DFT results

At the DFT-LDA level, Ga2AlBP4 [P3m1] (remark: doubtful: it includes the strain energy of another functional's geometry) shows a formation energy of -0.24 eV/atom.
According to PET-MAD-S 1.6 (machine-learned potential), V2PdAgS4 [P-3m1] has a volume of 16.5 Å³/atom.